Computed values

Q: What does r2SCANh give for ZnTi2MoO8 (space group P2/c)?
A: The heat of formation is -2.66 eV/atom.

Task: estimate the r2SCAN0 result for CsPr$_{2}$LuI$_{2}$O$_{12}$ (space group R$\bar{3}$) (remark: 4f moments left out).
Answer: total magnetic moment per atom 0.00 μ_B/atom

Q: What does r²SCAN give for zinc blende ZnS (space group F$\bar{4}$3m)?
A: The theoretical band gap E$_{g}$ is 2.69 eV.
When it is measured, the band gap is 3.6 eV (β, 0 K).

Task: estimate the r²SCAN result for CaB$_{2}$C$_{14}$(001) surface (space group Cmmm).
Answer: γ$_{surf}$ 0.51 J/m²